First-principles data

Within transition-state theory on r2SCAN+rVV10, the reaction Ru(tmm)(CO)3 → Ru(tmm)(CO)2* + CO* (Ru(tmm)(CO)3 = tricarbonyl(trimethylenemethane)ruthenium) at a full inhibitor layer of butanethiol (bound by BuSH → C4H9S* + ½ H2; 5.9 per nm²) on clean (100) surface of copper (1.01 nm² cell, gas at 10 Pa) (remark: not checked against measurements; a higher saddle may lie on the way; a product has no bond to the surface, and might desorb; a surface atom is drawn up, over an unknown barrier; an unconfirmed saddle; the product can fall back, so it assumes a further step that takes 1 s; with estimated vibrations) is found to have a log10 of the net rate per site in s⁻¹, ignoring competing reactions (150 °C) of -41.7, a log10 of the net rate per site in s⁻¹, ignoring competing reactions (250 °C) of -36.2 and a log10 of the net rate per site in s⁻¹, ignoring competing reactions (350 °C) of -32.5.
The reaction [C4H9S]* + Ru(EtCp)2 → EtCp* + [C4H9S]Ru(EtCp) (Ru(EtCp)2 = bis(ethylcyclopentadienyl)ruthenium) at a full inhibitor layer of butanethiol (bound by BuSH → C4H9S* + H*; 4.4 per nm²) on bare NiSi(010), in the setting Pnma, whose b is the shortest axis (1.13 nm² cell, gas at 10 Pa) was studied in transition-state theory on optB88-vdW//r2SCAN+rVV10 (remark: not checked against measurements; from a constrained structure, not a true saddle; the final products' energy is unknown; the slab has a lower form; with estimated vibrations), where its log10 of the net rate per site in s⁻¹, ignoring competing reactions (150 °C) equals -52.5, its log10 of the net rate per site in s⁻¹, ignoring competing reactions (250 °C) equals -42.8 and its log10 of the net rate per site in s⁻¹, ignoring competing reactions (350 °C) equals -36.1.